Simulation summary

Within r²SCAN, Fe4 Si3 Ti1 (space group P4/mmm, No. 123) is found to have a minimum Fe–Si interatomic distance of 2.37 Å and a minimum Ti–Fe interatomic distance of 2.43 Å.